With PBEsol on r2SCAN+rVV10 geometries, we obtain for a tetragonal P4mm PbZr₀.₅Ti₀.₅O₃(001) ferroelectric capacitor with Pd(001) electrodes under short-circuit boundary conditions (16 cation planes thick, ending in (Zr,Ti)O2 below and PbO above, ordered alloy, fcc Pd strained to fit the film, single domain, at the top electrode) (remark: the same calculation in r2SCAN+rVV10 missed its lab check; sensitive to the k-mesh; sensitive to spin; an interface reacted; includes any change in the interface's bonding) a change in electron barrier height on polarisation reversal (pointing away from the electrode minus towards it) of -0.25 eV.